Task: estimate the r2SCAN+rVV10 result for Na2MnNpTe4 (P2/m).
Answer: Mn-3d N(EF) per eV per Mn atom 0.22, Np-6d N(EF) per eV per Np atom 0.13, Np-5f N(EF) per eV per Np atom 0.72, Te-5s N(EF) per eV per Te atom 0.006 and Te-5p N(EF) per eV per Te atom 0.42

Task: estimate the r²SCAN result for DyPdIn (P-62m).
Answer: Dy-5d N(EF) per eV per Dy atom 1.10, Pd-4d N(EF) per eV per Pd atom 0.19, In-5s N(EF) per eV per In atom 0.029 and In-5p N(EF) per eV per In atom 0.83

Q: What does r²SCAN give for Ba3Mg3Zn8 (Immm)?
A: The Ba-5d N(EF) per eV per Ba atom is 0.91 and the Zn-3d N(EF) per eV per Zn atom is 0.005.

Q: What does r²SCAN give for Ca3Zn6Ge5 (Pmmn)?
A: The Ca-3d N(EF) per eV per Ca atom is 0.23, the Zn-3d N(EF) per eV per Zn atom is 0.011, the Ge-4s N(EF) per eV per Ge atom is 0.019 and the Ge-4p N(EF) per eV per Ge atom is 0.32.

Q: What does r²SCAN give for CrNi14Ga (P4/mmm)?
A: The Cr-3d N(EF) per eV per Cr atom is 0.88, the Ni-3d N(EF) per eV per Ni atom is 0.92, the Ga-4s N(EF) per eV per Ga atom is 0.041 and the Ga-4p N(EF) per eV per Ga atom is 0.20.

Task: estimate the r²SCAN result for Y5AlS4 (I4/m).
Answer: Y-4d N(EF) per eV per Y atom 0.45, Al-3p N(EF) per eV per Al atom 0.29 and S-3p N(EF) per eV per S atom 0.059

Q: What does r²SCAN give for Mn4B3 (Pnma)?
A: The Mn-3d N(EF) per eV per Mn atom is 0.62 and the B-2p N(EF) per eV per B atom is 0.12.

Task: estimate the r²SCAN result for LaRh6Ga12 (R-3m).
Answer: La-5d N(EF) per eV per La atom 0.35, La-4f N(EF) per eV per La atom 0.13, Rh-4d N(EF) per eV per Rh atom 0.25, Ga-4s N(EF) per eV per Ga atom 0.035 and Ga-4p N(EF) per eV per Ga atom 0.19